We ran r2SCAN meta-GGA on Ti3FePd12 [P-6m2, hexagonal] and found that its maximum local spin moment is 3.604 μ_B.

We ran r2SCAN+rVV10 on Ta substituting for Si (site 3 of 4) in HfSi2C3 [P3m1] (1 in 16) (remark: doubtful: the result may have an error that comes from the set-up or the analysis) and found that its maximum local spin moment is 0.066 μ_B.

When Sc2TiVO6 [R3, rhombohedral] is calculated with r2SCAN+D3(BJ)-ATM (remark: not the ground state), the maximum local spin moment is 2.086 μ_B.

We ran r2SCAN meta-GGA on Zr2VC(10-10) [P63/mmc, hexagonal] (d_slab = 11.1 Å) (remark: doubtful: the cells may differ in a second way, such as a distortion that only some of them made, so their differences needn't come from the stated change) and found that its maximum local spin moment is 2.381 μ_B.

When Ga substituting for Al (next to 3 Ag, 6 Al and 3 Co) in Co2AgAl2 [R3m] (1 in 14) is calculated with r2SCAN meta-GGA, the maximum local spin moment is 1.641 μ_B.

We ran BEEF-vdW on Mo4GaSe8 [I-4m2, tetragonal] (remark: doubtful: the smearing may have much effect on the result) and found that its maximum local spin moment is 0.213 μ_B.

We ran r2SCAN-L on EuMg2H6 [P4/mmm] and found that its maximum local spin moment is 6.570 μ_B.

When Ni8Sb(001) [I4/mmm, tetragonal] (d_slab = 5.4 Å) is calculated with MVS, the maximum local spin moment is 0.669 μ_B.

We ran DFT-LDA on InCuFe2Se4 [I-42m, tetragonal] and found that its maximum local spin moment is 2.931 μ_B.

When FeIn2Se4(101) [I-42m, tetragonal] (d_slab = 15.4 Å) is calculated with HSE06 hybrid DFT, the maximum local spin moment is 3.560 μ_B.

When MnN4H8Cl2 [C2/m, monoclinic] is calculated with r2SCAN meta-GGA, the maximum local spin moment is 4.443 μ_B.

When a neutral As vacancy (8-fold site) in CsMg4As3 [P4/mmm] (32-atom cell) is calculated with r2SCAN meta-GGA, the maximum local spin moment is 0.016 μ_B.